r²SCAN+rVV10 run on α-cristobalite SiO2(101) with 4.9 single silanols per nm², reaction O-AlMe(OiPr)* + H2O + H2O → O-Al(OH)(OiPr)* + CH4 + H2O (co-reactant's ligand exchange; following O-H* + AlMe2(OiPr) → O-AlMe(OiPr)* + CH4; the grafted Al is bonded to one O and one OH of the surface), 1.63 nm² cell (remark: this method missed its lab check on barriers) finished: Ea from the adsorbed state = 1.11 eV, transition-state energy relative to the separated reactants = -0.55 eV, ΔE‡_rev (adsorbed products) = 1.62 eV
rev-vdW-DF2//r²SCAN+rVV10 run on (2×1) Si(100) with H on every dimer atom, one each, etch step H2O2(g) → H2O (near the surface, with no covalent bond to it) + O (on the site's own Si and its neighbour Si), with the surface's Si-Si parted (the first reaction of H2O2 near the Si-H end group's bond of (*Si)2(*SiH)SiH), periodic surface cell, 1.18 nm² in area (remark: r2SCAN+rVV10 missed its lab check on barriers; another bond may react more easily) finished: Ea from the adsorbed state = 0.64 eV, transition-state energy relative to the separated reactants = 0.37 eV, activation energy of the reverse reaction = 5.48 eV, overall activation barrier (maximum energy increase from any state to a subsequent one) = 0.64 eV